Computed values

crystal & space group & method & birefringence Δn & refractive index (RI) \\
\hline
Ca$_3$HgTi$_4$O$_{12}$ (calcium mercury titanium oxide) & P4$_2$2$_1$2 & r2SCANh, of the electrons alone, at long wavelengths & 0.046 & 2.315 \\
ordered Cd$_{0.5}$Zn$_{0.5}$P$_2$ & C222$_1$ & HSEsol, of the electrons alone, at long wavelengths & 0.254 & 3.735 \\
CaTa$_3$ON$_5$ & Iba2 & HSE06, of the electrons alone, at long wavelengths & 0.095 & 2.791 \\
TmBO3 & P-62c & PBE0, of the electrons alone, at long wavelengths & 0.040 & 1.701 \\